Calculated properties

stepped 4H-SiC(0001) surface with bilayer steps, H-terminated except at the reaction site, reaction H2O(g) → OH* + H* (dissociative adsorption; OH goes to the Si atom and H to the C atom) at an atom of a step's edge and a top atom bonded to it (bare C and bare Si), 2.62 nm² supercell by rev-vdW-DF2//r²SCAN+rVV10 (remark: not checked against measurements) -> E_ads of the unreacted molecule (negative = bound) -1.12 eV, energy change on going from the separated reactants to the product -3.75 eV
amorphous mixed oxide of indium, gallium and zinc in the atomic proportions 1:1:2, In atom (bonded to 6 O; 3.51 Å from the defect) at an O vacancy (charge 0; the missing O was bonded to 2 Ga and 1 Zn; nearest metals Ga at 1.4 Å, Ga at 1.4 Å, Zn at 2.1 Å, In at 3.1 Å and Zn at 3.2 Å) by HSE06 on r²SCAN geometries (remark: such values missed their lab check, which had only other elements; a learned potential made the glass) -> indium-115 quadrupolar coupling C_Q 200 MHz